DFT results

Within LDA, a neutral boron vacancy (VB) (site 3 of 3) in hP12-WB2 (space group No. 194) (supercell size: 48 atoms, chemical potential limit: B-rich) (remark: doubtful: it includes the strain energy of another functional's geometry) is found to have a formation energy of 0.3 eV. Within PBE, a neutral molybdenum vacancy (VMo) in MoP (space group No. 156) (supercell size: 36 atoms, chemical potential limit: P-rich) is found to have a formation energy of 0.8 eV. A neutral Zr vacancy in Ba2ZrTiO6 (space group Fm-3m) (40-atom cell, from the pure elements) was studied in PET-OMat-S+D3(BJ) (machine-learned potential), where its formation energy equals 15.1 eV. Within PET-MAD-S 1.6 (machine-learned potential), a neutral Ti vacancy in HfTiSi4 (space group F222) (36-atom cell, from the pure elements) is found to have a formation energy of 4.4 eV.